Computed values

Task: estimate the transition-state theory on HSE06-D3(BJ)//r²SCAN+rVV10 result for the reaction N-H* + Si2H6 → N-SiH3* + SiH4 on amorphous Si₂N₂O (1.7 NH₂/nm², 3.4 OH/nm², 3.4 NH/nm²) (1.18 nm² surface unit cell, gas-phase pressure of 10 Pa) (remark: r2SCAN+rVV10 missed its lab check on sticking probabilities; its edge-sharing tetrahedra may be unusually reactive; one patch of a glass that a learned potential made; the slab has a lower form; with estimated vibrations).
Answer: log10 of the rate constant of the reaction from the adsorbed state in s⁻¹ (250 °C) -3.9

Q: What does r²SCAN+rVV10 give for EtI adsorbed on bare Ru(0001) (intact molecule, surface coverage 0.99 nm^-2) (remark: at best metastable, as a reacted form is lower in r2SCAN+rVV10)?
A: The net Bader charge on the adsorbate is 0.11 e and the work function change on adsorption is -1.12 eV.

Q: What does r²SCAN+rVV10 give for the band of the scissor of NH2 bonded to Si (4 modes per cell) at the reacting site after the step N-H* + HfCl4 → N-HfCl3* + HCl on alpha-cristobalite SiO₂ (101) surface carrying 4.9 × 10¹⁴ NH₂/cm² (slab model with a cell area of 1.6 nm²) (remark: such values missed their lab check in r2SCAN+rVV10; one of several forms of this termination; the product may have lower forms)?
A: The harmonic wavenumber of the band's lowest mode is 1574 cm-1, the harmonic wavenumber of the band's highest mode is 1590 cm-1, the harmonic wavenumber (as seen by a field normal to the surface) is 1586 cm-1 and the harmonic wavenumber (as seen by a field parallel to the surface) is 1578 cm-1.

Task: estimate the G₀W₀@r²SCAN + r²SCAN relaxation energies result for interstitial Mo in CuAu-ordered GaAlAs2 in P-4m2 (an ordered alloy) (remark: a lower state may be missing; less sure for a partly filled d or f shell; not converged with the cell's size; not checked against measurements).
Answer: transition level above valence band (+1/0) 0.96 eV

Task: estimate the DFT (r2SCAN) result for phosphorus substituting for oxygen (P_O) in sapphire (Al₂O₃) (μ_tot(q = +5) = 0 μB, μ_tot(q = +4) = 1 μB) (remark: it has rearranged away from the named sites; an unsure charge correction; such values missed their lab check).
Answer: relaxation energy (charge +5, from the geometry of charge +4) 1.29 eV, Huang Rhys factor (charge +5, from the geometry of charge +4) 20, effective phonon energy (charge +5, along the +5/+4 configuration coordinate) 55 meV, relaxation energy (charge +4, from the geometry of charge +5) 1.26 eV, Huang Rhys factor (charge +4, from the geometry of charge +5) 19 and effective phonon energy (charge +4, along the +5/+4 configuration coordinate) 57 meV

Task: estimate the RPBE on rescaled r²SCAN geometries result for interstitial H in TiAl3 in I4/mmm (another low site, H next to 3 Al and 2 Ti, 1.72 Å from the nearest ideal Al site) (remark: not checked against measurements).
Answer: relative energy (above r2SCAN's most stable site, which has H next to 1 Ti and 4 Al; without zero-point energy) 0.20 eV

Task: estimate the optB88-vdW//r²SCAN+rVV10 result for tetrakis(ethylmethylamido)hafnium adsorbed on (0001) surface of wurtzite CoO bearing 5.7 bridging OH groups per square nanometre, representing cobalt native oxide (1.40 nm² periodic slab model) (remark: not checked against measurements; includes a rearrangement of the surface; this method nearly closes the oxide's gap).
Answer: molecular adsorption energy (negative if bound) -2.30 eV

Q: What does DFT (r2SCAN) give for an O atom (bonded to 3 In and 1 Zn; 3.09 Å from the defect) at an O vacancy holding two H (charge 0; as two H on metals; the missing O was bonded to 1 In, 1 Ga and 1 Zn; nearest metals Ga at 2.0 Å, Zn at 2.2 Å, In at 2.2 Å, Ga at 3.0 Å and Zn at 3.7 Å) in low-density a-InGaZnO₄ (ρ = 4.75 g/cm³) (remark: not checked against measurements; a learned potential made the glass; with the core hole its sign may differ)?
A: The initial-state O 1s binding-energy shift (relative to its element's mean in the defect-free film) is -0.02 eV and the initial-state O 1s binding-energy shift (relative to the same atom without the defect) is -0.01 eV.